N at the Σ11 (113)[1-10] symmetric tilt grain boundary in fcc Cu, one solute atom per 0.85 nm² | r2SCAN (remark: not checked against measurements) | ΔE_seg,FS from interstitial bulk Cu, minimum-energy site on either fracture surface, negative if bound: -1.18 eV